Calculated properties

Si(110), with one H on each top Si atom, etch step (*Si)Si(OH)3 + H2O(g) → *SiH + Si(OH)4(g) (H2O breaking the last Si-Si back bond; once the site has reacted with 2 H2O), 1.25 nm² cell; transition-state theory on r2SCAN+rVV10 (remark: this method missed its lab check on barriers); common logarithm of the rate in s⁻¹ per empty site for crossing the barrier from the gas at 1 Torr and 25 °C: -10.4; common logarithm of the rate in s⁻¹ per empty site for crossing the barrier from the gas at 1 Torr and 250 °C: -5.3; common logarithm of the rate in s⁻¹ per empty site for crossing the barrier from the gas at 1 Torr and 600 °C: -2.5; log10 of the forward rate constant (s⁻¹) at 25 °C, starting from the adsorbed reactant: -7.5; log10 of the forward rate constant (s⁻¹) at 250 °C, starting from the adsorbed reactant: 0.7; log10 of the forward rate constant (s⁻¹) at 600 °C, starting from the adsorbed reactant: 5.0
β-Si3N4(0001) surface with 6.0 NH2/nm² and 6.0 NH/nm², reaction Si-N-H* + AlMe3 → Si-N-AlMe2* + CH4 (next cycle's ligand exchange; following N-H* + SiCl4 → N-SiCl3* + HCl and then N-SiCl3* + NH3 → N-SiCl2(NH2)* + HCl and then N-SiCl2(NH2)* + NH3 → N-SiCl(NH2)2* + HCl and then N-SiCl(NH2)2* + NH3 → N-Si(NH2)3* + HCl; the grafted Si is bonded to one NH of the surface), periodic cell with a 1.50 nm² cross section; transition-state theory on HSE06-D3(BJ)//r2SCAN+rVV10 (remark: r2SCAN+rVV10 missed its lab check on barriers); log_10 r for barrier crossing from the gas phase (r in s⁻¹ per unoccupied site, p = 1 Torr, T = 400 °C): 1.9; log_10 k(100 °C) for barrier crossing by the adsorbed reactant (k in s⁻¹): -4.2; log_10 k(200 °C) for barrier crossing by the adsorbed reactant (k in s⁻¹): -0.8; log_10 k(300 °C) for barrier crossing by the adsorbed reactant (k in s⁻¹): 1.4; log_10 k(400 °C) for barrier crossing by the adsorbed reactant (k in s⁻¹): 2.9
Ge(111) terminated with one Br per outermost Ge atom, etch step Cl2(g) → Cl (on a further Br) + Cl (on a further Ge), with the surface's Ge-Br parted, which frees BrCl (the first reaction of Cl2 near the Ge-Ge back bond of (*Ge)3GeBr), lateral cell area of 1.25 nm²; transition-state theory on RPBE//r2SCAN+rVV10 (remark: r2SCAN+rVV10 missed its lab check on barriers; another bond may react more easily); log10 of the pseudo-first-order rate constant in s⁻¹ per free site, from the gas at 1 Torr and 25 °C: -38.5; log10 of the pseudo-first-order rate constant in s⁻¹ per free site, from the gas at 1 Torr and 250 °C: -20.7; log10 of the pseudo-first-order rate constant in s⁻¹ per free site, from the gas at 1 Torr and 600 °C: -11.1
4H-SiC(0001) surface with each topmost Si atom terminated by one H atom, etch step (*C)3Si• + CHF3(g) → (*C)3SiF + CHF2(g) (the dangling bond taking F from CHF3), periodic slab with a lateral area of 0.98 nm²; transition-state theory on RPBE//r2SCAN+rVV10 (remark: r2SCAN+rVV10 missed its lab check on barriers; on the hexagonally stacked one of this polytype's two terraces; semilocal DFT tends to lower or remove radicals' barriers); common logarithm of the rate in s⁻¹ per empty site for crossing the barrier from the gas at 1 Torr and 25 °C: -15.3; common logarithm of the rate in s⁻¹ per empty site for crossing the barrier from the gas at 1 Torr and 250 °C: -7.5; common logarithm of the rate in s⁻¹ per empty site for crossing the barrier from the gas at 1 Torr and 600 °C: -3.1
clean m-ZrO2(001), etch step SF6(g) → F (on 2 Zr) + SF5 (on 1 O and 1 Zr) (SF6 breaking its S-F bond), lateral cell area of 1.07 nm²; transition-state theory on r2SCAN+rVV10 (remark: not checked against measurements; a lower path may exist; the surface is metastable, as it has a lower form); log10 of the pseudo-first-order rate constant in s⁻¹ per free site, from the gas at 1 Torr and 25 °C: -8.8; log10 of the pseudo-first-order rate constant in s⁻¹ per free site, from the gas at 1 Torr and 250 °C: -3.5; log10 of the pseudo-first-order rate constant in s⁻¹ per free site, from the gas at 1 Torr and 600 °C: -0.4; base-10 logarithm of the forward rate constant in s⁻¹ at 25 °C, with the adsorbed state as the initial state: -4.8; base-10 logarithm of the forward rate constant in s⁻¹ at 250 °C, with the adsorbed state as the initial state: 3.2; base-10 logarithm of the forward rate constant in s⁻¹ at 600 °C, with the adsorbed state as the initial state: 7.6
MgF2(110), ligand transfer F* + BCl3 → Cl* + BFCl2, which hands Cl to a top Mg atom (originally bonded to 5 F; already with 1 Cl in place of as many F), 1.58 nm² cell; transition-state theory on HSE06-D3(BJ)//r2SCAN+rVV10 (remark: r2SCAN+rVV10 missed its lab check on barriers; a lower path may exist; the products lie above the transition state); log10 of the pseudo-first-order rate constant in s⁻¹ per free site, from the gas at 1 Torr and 250 °C: 1.1; log10 of the pseudo-first-order rate constant in s⁻¹ per free site, from the gas at 1 Torr and 350 °C: 1.1; base-10 logarithm of the forward rate constant in s⁻¹ at 150 °C, with the adsorbed state as the initial state: 0.8; base-10 logarithm of the forward rate constant in s⁻¹ at 250 °C, with the adsorbed state as the initial state: 3.2; base-10 logarithm of the forward rate constant in s⁻¹ at 350 °C, with the adsorbed state as the initial state: 4.8
Al2O3(0001) (α phase, clean surface), etch step Br2(g) → Br (on 1 Al) + Br (on 1 O), with the surface's O-Al formed (Br2 breaking its Br-Br bond), periodic slab with a lateral area of 1.37 nm²; transition-state theory on RPBE//r2SCAN+rVV10 (remark: not checked against measurements); common logarithm of the rate in s⁻¹ per empty site for crossing the barrier from the gas at 1 Torr and 600 °C: -0.3; log10 of the forward rate constant (s⁻¹) at 25 °C, starting from the adsorbed reactant: 1.9; log10 of the forward rate constant (s⁻¹) at 250 °C, starting from the adsorbed reactant: 6.4; log10 of the forward rate constant (s⁻¹) at 600 °C, starting from the adsorbed reactant: 8.8
OH-terminated α-cristobalite SiO2(101) with 4.9 OH nm⁻² as single silanols, reaction O-SiMe2Cl* + NH3 → O-SiMe2(NH2)* + HCl (co-reactant's ligand exchange; following O-H* + SiMe2Cl2 → O-SiMe2Cl* + HCl; the grafted Si is bonded to one O of the surface), periodic cell with a 1.63 nm² cross section; transition-state theory on rev-vdW-DF2//r2SCAN+rVV10 (remark: r2SCAN+rVV10 missed its lab check on barriers; a higher saddle may lie on the way; the products lie above the transition state); log_10 r for barrier crossing from the gas phase (r in s⁻¹ per unoccupied site, p = 1 Torr, T = 100 °C): -2.2; log_10 r for barrier crossing from the gas phase (r in s⁻¹ per unoccupied site, p = 1 Torr, T = 200 °C): -1.5; log_10 r for barrier crossing from the gas phase (r in s⁻¹ per unoccupied site, p = 1 Torr, T = 300 °C): -1.1; log_10 r for barrier crossing from the gas phase (r in s⁻¹ per unoccupied site, p = 1 Torr, T = 400 °C): -0.7; log_10 k(100 °C) for barrier crossing by the adsorbed reactant (k in s⁻¹): 0.3; log_10 k(200 °C) for barrier crossing by the adsorbed reactant (k in s⁻¹): 2.6
bare InAs(110) facet, reaction NH3 → NH2* + H* (dissociative adsorption), 1.57 nm² slab cell; transition-state theory on rev-vdW-DF2//r2SCAN+rVV10 (remark: r2SCAN+rVV10 missed its lab check on barriers); lg(r/s⁻¹) per free surface site, gas → TS, 1 Torr, 200 °C: -7.0; lg(r/s⁻¹) per free surface site, gas → TS, 1 Torr, 300 °C: -5.3; lg(r/s⁻¹) per free surface site, gas → TS, 1 Torr, 400 °C: -4.0; base-10 logarithm of the rate constant (s⁻¹) at 100 °C, with the adsorbed state as the initial state: -11.4; base-10 logarithm of the rate constant (s⁻¹) at 200 °C, with the adsorbed state as the initial state: -6.2; base-10 logarithm of the rate constant (s⁻¹) at 300 °C, with the adsorbed state as the initial state: -2.8
clean m-WO3(001), etch step CH2F2(g) → CH2F (on 1 O) + F (on 1 W) (CH2F2 breaking its C-F bond), lateral cell area of 1.08 nm²; transition-state theory on HSE06-D3(BJ)//r2SCAN+rVV10 (remark: not checked against measurements); log10 of the pseudo-first-order rate constant in s⁻¹ per free site, from the gas at 1 Torr and 25 °C: -22.8; log10 of the pseudo-first-order rate constant in s⁻¹ per free site, from the gas at 1 Torr and 250 °C: -12.7; log10 of the pseudo-first-order rate constant in s⁻¹ per free site, from the gas at 1 Torr and 600 °C: -7.1; base-10 logarithm of the forward rate constant in s⁻¹ at 25 °C, with the adsorbed state as the initial state: -18.9; base-10 logarithm of the forward rate constant in s⁻¹ at 250 °C, with the adsorbed state as the initial state: -5.8; base-10 logarithm of the forward rate constant in s⁻¹ at 600 °C, with the adsorbed state as the initial state: 1.2